Formula; Symmetry; System; Functional; Remark; Substitution energy [eV]
FeSi2; P4/mmm; Ru substituting for Si, 1 in 16; PBEsol; -; 1.24
L12 NbRu3; Pm-3m; Gd-on-Nb substitution, 1 in 8; PBEsol; doubtful; 1.49
Ni3Al2; Fdd2; Co substituting for Ni (site 1 of 2), 1 in 18; PBEsol; -; 0.55
O4 V2 Zn1; I4_1/amd; Cd-on-Zn substitution, 1 in 4; HSE06; "not the ground state; doubtful: it includes the strain energy of another functional's geometry"; 1.01
Sb3 Sc4 Se1; Pmm2; Te-on-Se substitution, 1 in 4; r2SCAN+SOC; doubtful: it includes the strain energy of another functional's geometry; 0.69
mcbirneyite (Cu3V2O8); -; Cr-on-Cu substitution (4-fold site), 1 in 6; r2SCAN; -; -2.34
Ta2GaC MAX phase; P6_3/mmc; Ge-on-C substitution, 1 in 8; mBEEF; doubtful: it includes the strain energy of another functional's geometry; 4.67
ZrSiO4; I41/amd; Rh substituting for Si, 1 in 6; HSE06; -; 9.49
Mg2 S3 Se1 Zn2; R3m; Li-on-Zn substitution (next to 4 S), 1 in 8; PET-OMat-S (machine-learned potential); -; -0.08
Ir2 Si1; Pnma; Cu-on-Si substitution, 1 in 8; PBEsol; -; 2.29
CrRuIr6; P4/mmm; Ag substituting for Ru, 1 in 4; SevenNet-l3i5 (machine-learned potential); -; 1.48
thortveitite-type Y2Si2O7; -; Cd-on-Si substitution, 1 in 6; HSE06; -; 11.43
Au1 Ga2 Se4; P-42m; Ge-on-Ga substitution, 1 in 8; PBEsol; -; 0.61
Sb1 Sc2 Te1; R-3m; Zr-on-Sc substitution, 1 in 14; r2SCAN+SOC; doubtful: it includes the strain energy of another functional's geometry; 1.13
Ca1 Ir4 Si4 Zr1; P4/mmm; Ru-on-Ir substitution, 1 in 12; PBEsol; -; 0.38
Cd7 Hg1 Se7 Te1; P3m1; Au-on-Cd substitution (site 1 of 7), 1 in 21; PBEsol; -; 1.94
Hf2TaS4Se2; P-3m1; Bi substituting for S (site 2 of 2), 1 in 16; r2SCAN+D3(BJ); -; 3.65
rock-salt YS; -; Cl-on-S substitution, 1 in 16; PBEsol; -; 1.54
Cd7 Hg1 S6 Te2; P3m1; As-on-S substitution (site 1 of 6), 1 in 18; r2SCAN+SOC; doubtful: it includes the strain energy of another functional's geometry; 2.17
In1 S1 Sb1; C2/m; O-on-S substitution, 1 in 12; MACE-MPA-0+D3(BJ) (machine-learned potential); -; -0.96
GaAl5As5Sb; P3m1; Se substituting for Sb, 1 in 4; rev-vdW-DF2; doubtful: it includes the strain energy of another functional's geometry; -0.74
Ru5Rh2Al7; P2/m; Zn substituting for Al (site 3 of 4), 1 in 14; PET-OMAD-S (machine-learned potential); -; 1.62
Br1 P1 Zn2; P-4m2; Se-on-Br substitution, 1 in 8; WC; doubtful: it includes the strain energy of another functional's geometry; 0.95
Al2 In1 N4 Sc1; P3m1; O-on-N substitution (site 1 of 8), 1 in 32; r2SCAN+D3(BJ); doubtful; -2.08